Calculated properties

Sc2Se3 in C2/c; PET-OMAD-S (machine-learned potential); Voigt–Reuss–Hill shear modulus 35.95 GPa; Hill-averaged Young's modulus 87.13 GPa; isotropic Poisson ratio (VRH) 0.212; aggregate compressional wave velocity VP 4.582 km/s; polycrystalline transverse sound velocity 2.770 km/s; θD from elastic constants 319.8 K